First-principles data

compound & symmetry & system & functional & remark & result \\
\hline
Ta$_5$Ru & No. 65 & shear strain of +1.5% between the [010] and [100] directions & rVV10 & - & density of states within about 0.2 eV of the Fermi level 0.814 states/eV per atom; energy relative to the unstrained cell 0.890 meV/atom; shear stress 1.114 GPa \\
PdPt4 & C2/m & - & r2SCAN & - & lattice constant a 9.246 Å; lattice constant b 2.780 Å; lattice constant c 6.817 Å; density 19.32 g/cm³; mean distance to the nearest neighbour 2.761 Å; β of the conventional cell 119.6 ° \\
Li2CdSiS2Se2 & C2 & - & PET-MAD-S 1.6 (machine-learned potential) & - & shear modulus (Hill average) 18.92 GPa; Young's modulus (Hill average) 49.26 GPa; Poisson's ratio (Hill average) 0.302; longitudinal speed of sound in a polycrystal 4.341 km/s; transverse speed of sound in a polycrystal 2.312 km/s; elastic Debye temperature 274.1 K \\
Ba$_2$BiBr & No. 166 & - & PBEsol & - & elastic constant C13 16.44 GPa; elastic constant C33 22.61 GPa; elastic constant C44 16.90 GPa; Poisson's ratio (Hill average) 0.261; longitudinal speed of sound in a polycrystal 2.603 km/s; transverse speed of sound in a polycrystal 1.481 km/s \\
Gd$_2$TaNbO$_8$ & No. 3 & - & HSE03 & - & theoretical band gap 4.81 eV \\
NbPt$_3$ & No. 11 & -3.6% (010) biaxial strain & PBEsol & - & density of states within about 0.4 eV of the Fermi level 0.526 states/eV per atom; energy relative to the unstrained cell 64.98 meV/atom; mean in-plane stress, positive in tension -18.15 GPa \\
K₂NaLaF₆ & P4/mbm & - & r2SCAN & - & electron effective mass 0.64 m_e \\
Au$_2$CdGeSe$_3$Te & No. 8 & - & MACE-MPA-0 (machine-learned potential) & - & lowest optical phonon at the zone centre (negative if imaginary) 11.80 cm⁻¹ \\
AlSc$_2$CSn & No. 123 & - & HSE06 & doubtful: it includes the strain energy of another functional's geometry & formation energy -0.61 eV/atom \\
LiScPb$_2$O$_6$ & No. 146 & - & SevenNet-0+D3(BJ) (machine-learned potential) & - & formation energy -1.78 eV/atom \\
MgVO3 & R-3 & spins ferromagnetic & LDA & doubtful: it includes the strain energy of another functional's geometry & formation energy -2.89 eV/atom \\
Li$_3$AgI$_4$ & No. 42 & - & MACE-MPA-0 (machine-learned potential) & - & volume 34.6 Å³/atom \\
GaAlSe$_3$ & No. 36 & (010) in-plane biaxial strain of +2.4%, no out-of-plane cell relaxation & rev-vdW-DF2 & - & hole mass (harmonic mean over directions) 0.423 m_e; energy relative to the unstrained cell 11.19 meV/atom; mean in-plane stress, positive in tension 3.148 GPa \\
RuW3C2N2 & P3m1 & - & rSCAN & - & density of states within about 0.2 eV of the Fermi level 0.467 states/eV per atom \\
germanium & No. 96 & +0.5% (001) biaxial strain & PBEsol & - & theoretical band gap 0.34 eV \\
bismuth tribromide & No. 148 & - & HLE17 & - & theoretical band gap 3.44 eV \\